{"compound": "ordered Al0.625Ga0.375N", "space_group": "Cm", "method": "PBE+D3(BJ)", "remark": "doubtful: it includes the strain energy of another functional's geometry", "mixing energy relative to GaN and AlN in the P63mc structure [meV per atom]": 2.363}